First-principles data

AM05 run on K2ReI6 (Fm-3m) finished: net spin moment = 0.33 μ_B/atom
PBE run on Fe3Ni4Hg (Pmmm) finished: net spin moment = 1.29 μ_B/atom
PBE run on La2RuAlO6 (P4/mmm), under an applied pressure of 3 GPa finished: net spin moment = 0.06 μ_B/atom
LDA run on Mn2GaAl (Pmmm), ferromagnetically ordered finished: net spin moment = 1.16 μ_B/atom
PBE run on SrCo8P5 (Pmmn) finished: net spin moment = 0.00 μ_B/atom
RPBE run on MnBiGaTe4, 2D sheet, lattice fixed to that of MnBiInTe4 finished: net spin moment = 0.66 μ_B/atom
PBEsol run on TiAu (Pm-3m), on the lattice of TiPd finished: net spin moment = 0.15 μ_B/atom
PW91 run on SrLaFeO4 (Cmcm) finished: net spin moment = 0.53 μ_B/atom